DFT results

## CsCl-type IrGa(210) surface (Pm-3m)
r2SCAN meta-GGA results
work function: 4.73 eV

## Ca$_3$BN$_3$ (P4/mmm)
HSE06 hybrid DFT results
calculated smallest direct band-gap energy E$_g$,dir: 1.32 eV

## Ba2ZrO3 (Immm)
r2SCAN+rVV10 results
calculated band gap: 0.00 eV

## BeCdGe2P4 (I-4), (103) surface
r2SCAN meta-GGA results
remark: may be polar
surface energy γ: 0.87 J m⁻²

## V$_4$Ru$_5$Zn (R-3m)
r2SCAN meta-GGA results
heat of formation: -0.36 eV/atom

## Ca$_3$MgGe$_2$O$_8$ (P2$_1$/c)
r2SCAN meta-GGA results
heat of formation: -2.70 eV/atom

## CsZnBr$_3$ (C2/c)
HSE06 hybrid DFT results
calculated smallest direct band-gap energy E$_g$,dir: 4.36 eV

## TiW$_8$ (R-3)
r2SCAN meta-GGA results
bulk modulus: 294 GPa